Within PET-OMat-S (machine-learned potential), orthorhombic LiAgAl2Sn2Se8 [Imm2] ([001] axis strained uniaxially by +1.5%) is found to have a volume of 24.4 Å^3/atom.
Within r2SCAN, RbMgCuTe2 [I-4m2] is found to have a lowest q = 0 optical phonon frequency ν_opt (minus sign if imaginary) of 58.45 cm-1.
TiCo6Al6 [Immm] (+1% biaxial strain in the (001) plane) was studied in PBEsol, where its net magnetization equals 0.24 Bohr magnetons per atom.
Within r2SCAN, orthorhombic ScInGe [Cmcm] is found to have a lowest q = 0 optical phonon frequency ν_opt (minus sign if imaginary) of 50.81 cm-1.